At the vdW-DF3-opt1 level, Ga3AlAsBi3 (#25) shows a density of states N(E) averaged over approximately E_F ± 0.2 eV of 0.072 states/eV per atom.